First-principles data

[HSE06] MAX-phase CGaV2, +3% (0001) biaxial strain: volume = 12.0 Å³/atom
[LDA] potassium gallium selenide (KGaSe2) (I-42d): hole mass (harmonic mean over directions) = 0.472 m_e
[r²SCAN+D3(BJ)] vanadium pentasulfide (C2/c), at the lattice parameters of Ta2S5: density of states within about 0.4 eV of the Fermi level = 0.394 states/eV per atom
[HSE06] intermetallic Mg4RhCd (P4/mmm): volume = 19.0 Å³/atom